DFT results

| compound | case | functional | remark | result |
|---|---|---|---|---|
| amorphous InGaZnO4 (cooled at 270 K/ps) | Ga atom (bonded to 4 O; 4.00 Å from the defect) at an O vacancy (charge 0; the missing O was bonded to 2 In and 2 Zn; nearest metals Zn at 1.5 Å, Zn at 1.9 Å, In at 1.9 Å, In at 2.4 Å and Ga at 3.5 Å) | HSE06 on r2SCAN geometries | such values missed their lab check; a learned potential made the glass | ⁷¹Ga QCC (C_Q) -18.4 MHz |
| amorphous In-Ga-Zn oxide (In:Ga:Zn = 3:2:1) | Ga atom (bonded to 4 O at 1.81 to 1.89 Å), defect-free, quenched sample 1 | HSE06 on r2SCAN geometries | such values missed their lab check; a learned potential made the glass | ⁷¹Ga QCC (C_Q) -14.9 MHz |
| amorphous In-Ga-Zn oxide (In:Ga:Zn = 2:1:2) | Ga atom (bonded to 4 O; 3.91 Å from the defect) at an O vacancy holding one H (charge +1; as H on metal; the missing O was bonded to 2 In and 2 Zn; nearest metals In at 2.1 Å, In at 2.3 Å, Zn at 2.5 Å, Zn at 3.1 Å and In at 3.7 Å) | r2SCAN | such values missed their lab check; a learned potential made the glass | ⁷¹Ga QCC (C_Q) -25.1 MHz; EFG asymmetry parameter η 0.19 |
| a-InGaZnO (In:Ga:Zn = 3:1:2) | Ga atom (bonded to 4 O; 3.93 Å from the defect) at an O vacancy (charge +2; the missing O was bonded to 2 In and 1 Ga; nearest metals Ga at 2.4 Å, In at 2.6 Å, Ga at 3.2 Å, In at 3.3 Å and Zn at 3.4 Å) | LAK on r2SCAN geometries | such values missed their lab check; a learned potential made the glass | ⁷¹Ga QCC (C_Q) 16.7 MHz |
| glassy Ga2O3 | Ga atom (bonded to 4 O; 3.66 Å from the defect) at an O vacancy holding two H (charge 0; as two H on metals; the missing O was bonded to 3 Ga; nearest metals Ga at 1.7 Å, Ga at 1.9 Å, Ga at 2.1 Å, Ga at 2.9 Å and Ga at 3.2 Å) | LAK on r2SCAN geometries | such values missed their lab check; a learned potential made the glass | ⁷¹Ga QCC (C_Q) 2.4 MHz |
| amorphous Ga-Zn oxide (Ga:Zn = 1:1) | Ga atom (bonded to 4 O; 3.02 Å from the defect) at interstitial H (charge -1; as a hydroxyl; nearest metals Ga at 2.5 Å, Ga at 2.5 Å, Zn at 2.5 Å, Zn at 2.6 Å and Zn at 2.8 Å) | LAK on r2SCAN geometries | such values missed their lab check; a learned potential made the glass; metals trap two of the electrons, and in HSE06 such forms are almost never as stable as charge +1 | ⁷¹Ga QCC (C_Q) -7.3 MHz |
| a-InGaZnO (In:Ga:Zn = 1:4:1) | Ga atom (bonded to 6 O; to 5 O without the defect; 3.87 Å from the defect) at an O vacancy holding one H (charge -1; as H on metal; the missing O was bonded to 1 In and 2 Ga; nearest metals Ga at 1.7 Å, In at 1.8 Å, Ga at 2.3 Å, Ga at 3.2 Å and Ga at 3.3 Å) | LAK on r2SCAN geometries | such values missed their lab check; a learned potential made the glass; metals trap two of the electrons, and in HSE06 such forms are almost never as stable as charge +1; the sign means little, as η is near 1 | ⁷¹Ga QCC (C_Q) -13.0 MHz |
| a-InGaZnO (In:Ga:Zn = 4:1:1) | Ga atom (neighbours O at 1.82, 1.82, 1.84 and 1.96 Å; nearest metal Zn at 2.95 Å; 2.44 Å from the defect) at interstitial H (charge +1; as a hydroxyl; nearest metals Ga at 2.4 Å, In at 2.7 Å, In at 2.7 Å, Ga at 2.9 Å and Ga at 3.1 Å) | HSE06 on r2SCAN geometries | such values missed their lab check; a learned potential made the glass | ⁷¹Ga QCC (C_Q) 24.7 MHz; EFG asymmetry parameter η 0.41 |
| a-InGaZnO (In:Ga:Zn = 1:1:4) | Ga atom (bonded to 4 O; 3.28 Å from the defect) at interstitial H (charge -1; as H on metal; nearest metals Ga at 1.5 Å, In at 2.3 Å, Zn at 2.5 Å, Zn at 2.5 Å and Zn at 3.1 Å) | r2SCAN | such values missed their lab check; a learned potential made the glass; usually not the lowest form at this charge; includes a lasting rearrangement of the glass | ⁷¹Ga QCC (C_Q) 10.3 MHz; EFG asymmetry parameter η 0.10 |
| a-InGaZnO (In:Ga:Zn = 2:1:3) | Ga atom (bonded to 4 O; to 5 O without the defect; 3.86 Å from the defect) at interstitial H (charge +1; as a hydroxyl; nearest metals Zn at 2.4 Å, Zn at 2.4 Å, In at 2.7 Å, In at 2.8 Å and In at 2.8 Å) | HSE06 on r2SCAN geometries | such values missed their lab check; a learned potential made the glass | ⁷¹Ga QCC (C_Q) -11.5 MHz |
| a-InGaZnO (In:Ga:Zn = 4:2:3) | Ga atom (bonded to 4 O; 2.51 Å from the defect) at interstitial H (charge -1; as a hydroxyl; nearest metals Zn at 2.3 Å, Ga at 2.5 Å, Zn at 2.6 Å, In at 2.8 Å and Zn at 2.9 Å) | LAK on r2SCAN geometries | such values missed their lab check; a learned potential made the glass; it may ionize in a larger cell; metals trap two of the electrons, and in HSE06 such forms are almost never as stable as charge +1; includes a lasting rearrangement of the glass | ⁷¹Ga QCC (C_Q) 18.0 MHz |
| a-InGaZnO (In:Ga:Zn = 1:3:2) | Ga atom (bonded to 5 O; to 4 O without the defect; 2.36 Å from the defect) at interstitial H (charge -1; as a hydroxyl; nearest metals Ga at 2.4 Å, Zn at 2.6 Å, In at 3.0 Å, Ga at 3.1 Å and Zn at 3.3 Å) | r2SCAN | such values missed their lab check; a learned potential made the glass; metals trap two of the electrons, and in HSE06 such forms are almost never as stable as charge +1; includes a lasting rearrangement of the glass | ⁷¹Ga QCC (C_Q) 15.2 MHz; EFG asymmetry parameter η 0.78 |